Computed values

r2SCAN+U, scaled to measurement run on Mg₂O(OH)₂ [P3̄m1] finished: photoluminescence (PL) emission energy of divalent manganese from r2SCAN with a Hubbard U correction = 1.61 eV
r2SCAN+U, scaled to measurement run on Ca₂InCl₅ [P2₁/c] finished: photoluminescence (PL) emission energy of divalent manganese from r2SCAN with a Hubbard U correction = 2.05 eV
r2SCAN+U, scaled to measurement run on alpha-CaAlF₅ [C2/c] finished: photoluminescence (PL) emission energy of divalent manganese from r2SCAN with a Hubbard U correction = 2.37 eV
r2SCAN+U, scaled to measurement run on CdBeSe₂ [I4̄2d] finished: photoluminescence (PL) emission energy of divalent manganese from r2SCAN with a Hubbard U correction = 2.07 eV
r2SCAN+U, scaled to measurement run on KCdI3 [Pnma], ion: Mn2+ finished: photoluminescence (PL) emission energy of divalent manganese from r2SCAN with a Hubbard U correction = 1.859 eV
r2SCAN+U, scaled to measurement run on olivine-type LiMgPO₄ finished: photoluminescence (PL) emission energy of divalent manganese from r2SCAN with a Hubbard U correction = 1.91 eV
r2SCAN+U, scaled to measurement run on CaSnF₆ [R3̄] finished: photoluminescence (PL) emission energy of divalent manganese from r2SCAN with a Hubbard U correction = 2.28 eV
r2SCAN+U, scaled to measurement run on BaCa₂(CO₃)₂F₂ [Cmcm] finished: photoluminescence (PL) emission energy of divalent manganese from r2SCAN with a Hubbard U correction = 2.21 eV